First-principles data

Within r2SCAN+rVV10, the cubic GaP(110)/tetragonal RbAgO(110) interface, lattice match 2 is found to have a work of separation per unit area of 0.354 J/m^2, a minimum atom–atom distance between film and substrate of 2.89 angstrom and a potential step due to the interface dipole of 1.62 eV.
Pm-3n Nb3Sn(110) on Ima2 Ca2Al2O5(010) was studied in r2SCAN+rVV10, where its minimum atom–atom distance between film and substrate equals 2.02 angstrom and its potential step due to the interface dipole equals 0.490 eV.
Within r2SCAN+rVV10, the Ag(111)/TiO2(001) (anatase structure) interface is found to have an interfacial separation of 2.34 angstrom.
trigonal BaZnO2(10-12) on tetragonal AlGaAs2(100) [zincblende (110)], lattice match 2 was studied in r2SCAN+rVV10 with HSE06 band edges, where its valence band step from AlGaAs2 to BaZnO2 equals -2.35 eV and its conduction band step from AlGaAs2 to BaZnO2 equals -0.117 eV.
the hexagonal C(0001)/SnSe(100) [Pnma] interface was studied in r2SCAN+rVV10, where its minimum atom–atom distance between film and substrate equals 3.53 angstrom and its potential step due to the interface dipole equals -0.317 eV.
the hexagonal AlN(11-20)/corundum-type Cr2O3(01-12) interface was studied in r2SCAN+rVV10, where its work of separation per unit area equals 3.60 J/m^2, its minimum atom–atom distance between film and substrate equals 1.83 angstrom and its potential step due to the interface dipole equals -0.0359 eV.
tetragonal Ba2SnO4(001) on 6H SiC(10-10) was studied in r2SCAN+rVV10 with HSE06 band edges, where its valence band step from SiC to Ba2SnO4 equals -2.06 eV and its conduction band step from SiC to Ba2SnO4 equals -0.550 eV.
P4/mmm TaRu(101) on P6422 TaSi2(10-11) was studied in r2SCAN+rVV10, where its work of separation per unit area equals 4.27 J/m^2, its minimum atom–atom distance between film and substrate equals 2.36 angstrom and its interfacial contact potential equals -0.0877 eV.
the spinel MgSc2S4(110)/cubic LiBr(110) interface, lattice match 2 was studied in r2SCAN+rVV10, where its work of separation per unit area equals 0.649 J/m^2, its minimum atom–atom distance between film and substrate equals 2.45 angstrom and its potential step due to the interface dipole equals -0.0224 eV.
Within r2SCAN+rVV10, bilayer SnPS3 is found to have an out-of-plane interlayer stiffness of 37.3 GPa/nm, an in-plane interlayer spring constant per unit area (k∥) of 9.85 GPa/nm and a van der Waals gap (nucleus to nucleus) of 3.10 angstrom.
Within r2SCAN+rVV10 with HSE06 band edges, tetragonal Ba2OTe(001) on cubic Ca3BiN(110), lattice match 2 is found to have a valence band step from Ca3BiN to Ba2OTe of -2.69 eV and a conduction band step from Ca3BiN to Ba2OTe of -0.986 eV.
Within r2SCAN+rVV10, I41/amd TiO2(112) on Fd-3m MgIn2S4(100) is found to have a work of separation per unit area of 0.875 J/m^2, a minimum atom–atom distance between film and substrate of 1.97 angstrom and a potential step due to the interface dipole of 0.00478 eV.